Pd4Cu3As [I4/mmm], P substituting for As, 1 in 4; r²SCAN; density of states N(E) averaged over approximately EF ± 0.4 eV: 0.396 states/eV per atom
As2SO [P-1, no. 2]; SCAN+rVV10; density of states N(E) averaged over approximately EF ± 0.4 eV: 0.111 states/eV per atom
Sc2ZrIr9 [P4/mmm, no. 123]; BEEF-vdW; density of states N(E) averaged over approximately EF ± 0.4 eV: 0.891 states/eV per atom
Bi2Te3-type In2Te3 [R-3m, no. 166], Ru substituting for In (RuIn), 1 of 14 replaced; HSE; density of states N(E) averaged over approximately EF ± 0.4 eV: 0.245 states/eV per atom
TiTa2Mo5 [I4/mmm]; SG4; density of states N(E) averaged over approximately EF ± 0.4 eV: 0.825 states/eV per atom
GaAl3N2As2 [P3m1], Si substituting for As (next to 4 Al), 1 in 8; HSE; density of states N(E) averaged over approximately EF ± 0.4 eV: 0.096 states/eV per atom
IrPt2CuAl8 [C222, no. 21], neutral vacant Pt site (VPt) (next to 8 Al and 2 Cu), supercell of 36 atoms; HSE; density of states N(E) averaged over approximately EF ± 0.4 eV: 0.341 states/eV per atom
BaIr2B2 [I4/mmm], O substituting for B, 1 in 10; GGA-PBEsol; density of states N(E) averaged over approximately EF ± 0.4 eV: 0.322 states/eV per atom
CaMnFeSi2 [I-4m2, no. 119], Al substituting for Fe (AlFe), 1 of 5 replaced; HSE; density of states N(E) averaged over approximately EF ± 0.4 eV: 0.373 states/eV per atom; spin polarization near EF: -10.70 %; total spin moment ms of the cell: 27.89 Bohr magnetons; largest atomic spin magnetic moment: 3.719 Bohr magnetons
Au3Ag7Ga [P3, no. 143], Ni substituting for Ag (NiAg) (next to 7 Ag, 2 Au and 2 Ga), 1 of 21 replaced; GGA-PBEsol; density of states N(E) averaged over approximately EF ± 0.4 eV: 0.302 states/eV per atom
Zr4InC2Se [P-6m2, no. 187], neutral antisite In on the Se sublattice (InSe), supercell of 32 atoms; GGA-PBEsol; density of states N(E) averaged over approximately EF ± 0.4 eV: 0.299 states/eV per atom
Pd2AgB [R3m, no. 160], neutral vacant Ag site (VAg), supercell of 28 atoms; GGA-PBEsol; density of states N(E) averaged over approximately EF ± 0.4 eV: 0.270 states/eV per atom